Calculated properties

NaCr$_{3}$N (P$\bar{4}$m2) by HSE03 => net magnetization 0.00 Bohr magnetons per atom
RuCo (P6$_{3}$/mmc) by BLYP => net magnetization 0.75 Bohr magnetons per atom